AlGaMgSe4 (I-4, no. 82), n-type carriers by HSE06 with spin–orbit coupling => maximum PF/τ at 300 K 5.0 ×10¹⁰ W/(m K² s), maximum PF/τ at 600 K 17 ×10¹⁰ W/(m K² s), maximum PF/τ at 900 K 35 ×10¹⁰ W/(m K² s)
Cu2O4Sc (I41/a, no. 88) by DFT (r2SCAN) (remark: In frozen waves, with the same functional and other k-points, the mode nearest to the one at 284 cm⁻¹ lies at 296, so that frequency is doubtful) => dν/dP of the highest-wavenumber mode 4.1 cm-1/GPa, mode Grüneisen parameter of the highest-frequency phonon 1.14, minimum phonon Gruneisen parameter with a low-frequency cutoff of 50 cm-1 0.11, K 185 GPa
KAgCO3 (potassium silver carbonate) (Ibca, no. 73) by DFT (r2SCAN) => frequency of the strongest IR mode 1473 cm^-1, highest infrared intensity among the vibrational modes 1383 km/mol, total IR intensity 3235 km/mol, ω_LO,max 1559 cm^-1
MnInAlS4 (I-4) by r²SCAN and HSE06 (remark: signs depend on the cell's orientation) => piezoelectric polarisation per unit strain, e14 0.16 C/m2, piezoelectric polarisation per unit strain, e15 0.01 C/m2, piezoelectric polarisation per unit strain, e31 -0.03 C/m2, piezoelectric polarisation per unit strain, e36 0.28 C/m2